DFT results

Crystal & Symmetry & Case & observed & Functional & Result \\
\hline
MgCdZn2Se4 & I-42m & - & - & r2SCAN+rVV10 & BTE-calculated LTC along the a axis at 300 K using r2SCAN 7.31 W/m-K; r2SCAN lattice thermal conductivity κ_L in the b direction at 300 K from the phonon Boltzmann equation 7.31 W/m-K; κ_L along c at 300 K (r2SCAN-BTE) 6.58 W/m-K; phonon mean-free-path at a normalised accumulated thermal conductivity of 0.5 at 300 K (Peierls–Boltzmann equation, r²SCAN) 120.5 nm; average lattice thermal conductivity κ_L at 300 K without isotope scattering (Boltzmann transport equation, r2SCAN) 7.30 W/m-K; Γ_4ph/Γ_total of heat-carrying phonons at 300 K (r2SCAN, BTE) 16.4 % \\
intermetallic Cs8AuTl6In5 & R-3c & - & - & r2SCAN+rVV10 & ΔH_f -0.2 eV per atom \\
In4S3 (indium sulfide) & Pnnm & - & - & r2SCAN+rVV10 & shear modulus of elasticity 20 GPa; tensile modulus 50 GPa \\
LaRuSi3 (lanthanum ruthenium silicide) & Cmmm & - & - & DFT-r2SCAN & shear modulus of elasticity 50 GPa; tensile modulus 131 GPa \\
GeSbTe3 & R3m & spin-orbit: if heavy & - & Eliashberg theory (on r2SCAN's linear response, with PBEsol's spin-orbit correction) & superconducting T_c within the isotropic approximation to Eliashberg theory 1.1 K; anisotropic Eliashberg T_c (r2SCAN, with any spin-orbit correction) 1.2 K; electron-phonon coupling constant λ 0.59; r2SCAN logarithmically averaged phonon energy ħω_log, with the spin-orbit coupling correction if any 7.0 meV; γ (r2SCAN, with SOC correction if any) 9.25 mJ/(mol K²); intrinsic London penetration depth from r²SCAN, with any correction for spin-orbit coupling 71 nm \\
Cr2SiO5 & I41/amd & - & - & DFT-r2SCAN & shear modulus of elasticity 114 GPa; tensile modulus 289 GPa \\
Bi8TiF6 (bismuth titanium fluoride) & P21/m & gap: HSE06, wavelength: 193, thickness: 500 & - & an independent-particle absorption spectrum (r2SCAN, shifted to HSE06's gap) & calculated offset of the absorption edge above E_g 0.38 eV; refractive index at 193 nm 0.94; double refraction for 193 nm light 0.262 \\
Ta2AgB3 & P-3m1 & - & - & r2SCAN+rVV10 & mass density 12.26 g/cm³; energy relative to competing phases 164 meV/atom; cohesive energy per atom 6.98 eV per atom; DOS at E_F 0.36 per eV per atom \\
Cd7Si3Se13 & R3 & - & - & r2SCAN+rVV10 & calculated band gap 1.1 eV \\
Fe3O4 (iron oxide) & Imma & - & Fe3O4 (Fd-3m): formation enthalpy = -1118.4 kJ/mol & r2SCAN+U & ΔH_f -1.6 eV per atom \\
Li3CrF6 (lithium chromium fluoride) & R3 & - & - & DFT-HSE06 & max. atomic moment 2.43 μB; μ_0M_s 0.35 T; energy of the lowest non-ferromagnetic order relative to the ferromagnetic state 0.0 meV per magnetic atom \\
m-Co4Al13 & C2/m & (310) facet, without spin polarization & - & DFT-r2SCAN & E_surf 1.5 J m⁻² \\
intermetallic Fe4Co3Sn & R-3m & - & - & DFT-r2SCAN & ΔH_f 0.0 eV per atom \\
Sr3MgSi2O8 & C2/c & - & - & DFT-r2SCAN & shear modulus of elasticity 65 GPa; tensile modulus 163 GPa \\
Rh2O3(II) & - & - & - & a fit to the RPA's screening (on r2SCAN's bands) & range-separation parameter μ 1.50 Å⁻¹ \\
MgZnAsI & P-3m1 & - & - & DFT-r2SCAN & bulk modulus B_0 23 GPa \\